gaseous Mo(CO)5(thf) (name: pentacarbonyl(tetrahydrofuran)molybdenum) was studied in ωB97X-D3(BJ), where its max. bond angle C-Mo-O equals 180 degrees.